Computed values

Compound  Symmetry  System  Method  Result
silver fluoride AgF  I4/mmm, no. 139  on the lattice of HgF  DFT-LDA  density of states N(E) averaged over approximately EF ± 0.2 eV 0.699 states/eV per atom; Fermi velocity averaged over the Fermi surface 1.378 10⁵ m/s
V6WGe  Pm-3  -  GAM  density of states N(E) averaged over approximately EF ± 0.2 eV 0.871 states/eV per atom
ZrSi2Ge  I4/mmm  -  HSEsol  density of states N(E) averaged over approximately EF ± 0.2 eV 0.455 states/eV per atom; Fermi velocity averaged over the Fermi surface 6.056 10⁵ m/s
intermetallic Sc₃Ru₂Pt  Cmmm, no. 65  -  rev-vdW-DF2  density of states N(E) averaged over approximately EF ± 0.2 eV 0.441 states/eV per atom
titanium niobium selenide TiNbSe₄  P2/m, no. 10  -  MS0  density of states N(E) averaged over approximately EF ± 0.2 eV 0.433 states/eV per atom
nickel zinc silicide Ni₃ZnSi₂  P6/mmm, no. 191  -  DFT-LDA  density of states N(E) averaged over approximately EF ± 0.2 eV 0.445 states/eV per atom
ordered W₀.₅Mo₀.₅Si  P2₁/m, no. 11  -  r²SCAN+SOC  density of states N(E) averaged over approximately EF ± 0.2 eV 0.120 states/eV per atom
intermetallic ZnSc₂Hf  P4/mmm, no. 123  -  r²SCAN+SOC  density of states N(E) averaged over approximately EF ± 0.2 eV 0.890 states/eV per atom; Fermi velocity averaged over the Fermi surface 2.486 10⁵ m/s
intermetallic PtRhAl₂  I4̄m2, no. 119  -  vdW-DF  density of states N(E) averaged over approximately EF ± 0.2 eV 0.440 states/eV per atom; Fermi velocity averaged over the Fermi surface 5.588 10⁵ m/s
copper tin gallium phosphide Cu₂SnGaP₄  I4̄, no. 82  on the lattice of Cu2SnSiP4  GGA-PBEsol  density of states N(E) averaged over approximately EF ± 0.2 eV 0.460 states/eV per atom
intermetallic Mg₃Ti₄Al  P4/mmm, no. 123  on the lattice of Mg3Sc4Al  r2SCAN meta-GGA  density of states N(E) averaged over approximately EF ± 0.2 eV 0.923 states/eV per atom; DOS spin polarization near EF 16.29 %
W3V  Cmcm  -  r2SCAN meta-GGA  density of states N(E) averaged over approximately EF ± 0.2 eV 0.371 states/eV per atom
HfTiTe6  Pm  -  r²SCAN+D3(BJ)  density of states N(E) averaged over approximately EF ± 0.2 eV 0.273 states/eV per atom
NbMo5Ir2  P-4m2  -  MS2  density of states N(E) averaged over approximately EF ± 0.2 eV 1.110 states/eV per atom
intermetallic CuInPd  P2₁/m, no. 11  -  GGA-PBEsol  density of states N(E) averaged over approximately EF ± 0.2 eV 0.273 states/eV per atom; G_VRH 46.21 GPa; E_VRH 125.1 GPa; Drude plasma energy ħω_p averaged over directions 7.358 eV; ρ0λ averaged over transport directions 9.932 10⁻¹⁶ Ω m²; polycrystalline Poisson's ratio ν (Hill average) 0.354
intermetallic NiZn₈  I4/mmm, no. 139  on the lattice of NiAg8  r²SCAN+rVV10  density of states N(E) averaged over approximately EF ± 0.2 eV 0.401 states/eV per atom